First-principles data

At the r2SCAN+rVV10 level, Sr6P3O (space group #36) shows a net magnetization of 0.08 μ_B/atom.
At the HSE06 level, Bi2Cu2HfO4Se2 (space group #139) shows a calculated smallest direct band-gap energy Eg,dir of 1.58 eV, a calculated fundamental gap including spin–orbit effects of 0.87 eV and a calculated min. direct gap (incl. SOC) of 1.09 eV.
At the r2SCAN level, PrNHCl (space group #186) shows a me* of 1.00 mₑ.
At the r2SCAN level, Sr4InO5 (space group I4) shows a L* (CIELAB colour) of 42, a CIE 1976 a* coordinate of -1, a b* (CIELAB color) of -8 and a CIELAB chroma of 8.
At the r2SCAN+U level, monoclinic Sr2MnMoO6 shows an effective hole mass along a direction tilted 7° from the c axis of 2.0 mₑ, a b-axis hole mass mh,b of 3.6 mₑ and an effective hole mass along a direction tilted 7° from the normal to the b–c plane of 28 mₑ.
At the r2SCAN+rVV10 level, AuF (space group #62) shows an Au 5d orbital occupancy per atom of 9.4, a DOS-weighted average of E − EF over occupied Au 5d states of -3.85 eV, a F 2p orbital occupancy per atom of 5.6 and a DOS-weighted average of E − EF over occupied F 2p states of -4.66 eV.
At the r2SCAN level, CaAg2US4 (space group Cm) shows a DOS effective mass md* of the conduction band of 5.3 mₑ, a 300 K effective density of conduction-band states NC of 3.1e+20 cm⁻³, an energy separation to the next conduction band of the same spin of 0.10 eV, a spin splitting between the conduction band edges of 0.70 eV, a hole effective mass mp* of 4.9 mₑ and a density-of-states mass md* for holes of 4.6 mₑ.
At the r2SCAN level, Cs4B2O5 (space group #8) shows an energy separation ΔE to the next valence band of 0.42 eV.
At the r2SCAN level, CrMn2FeN (space group P4/mmm) shows a volume of 12.1 Å^3/atom.
At the r2SCAN level, CsNaZn3O4 (space group Cm) shows a DOS effective mass md* of the conduction band of 0.30 mₑ, a 300 K effective density of conduction-band states NC of 4.1e+18 cm⁻³, an energy of the next conduction band above the lowest one of 3.36 eV, a hole effective mass mp* of 3.4 mₑ, a density-of-states mass md* for holes of 4.5 mₑ and an effective density of states at the valence band edge at 300 K of 2.4e+20 cm⁻³.
At the r2SCAN+rVV10 level, Fr2Ag2ZrSe4 (space group C222) shows an electron effective mass along the b axis of 0.30 mₑ, an electron effective mass me* along the a direction of 0.34 mₑ and an electron m* (∥ c) of 0.45 mₑ.
At the r2SCAN level, CuMg6CoO8 (space group P4/mmm) shows a Weiss temperature θW of -181 K.